Simulation summary

InGaZnO4 in a low-density amorphous state at 5.24 g/cm³, Zn atom (bonded to 4 O; 3.09 Å from the defect) at an O vacancy holding one H (charge -1; as H on metal; the missing O was bonded to 2 Ga and 1 Zn; nearest metals Ga at 1.8 Å, Zn at 2.0 Å, Ga at 2.8 Å, Zn at 3.1 Å and Zn at 3.6 Å); LAK on r2SCAN geometries (remark: such values missed their lab check; a learned potential made the glass; it may ionize in a larger cell; metals trap two of the electrons, and in HSE06 such forms are almost never as stable as charge +1); ⁶⁷Zn quadrupole coupling constant (C_Q): 38.3 MHz